YH3 (Fm-3m): calculated and measured properties

Lattice constant a. In the lab it is 5.28 Å (fcc, high-pressure phase, extrapolated to ambient pressure, X-ray diffraction). Calculations give 5.101 Å with DFT (PBEsol).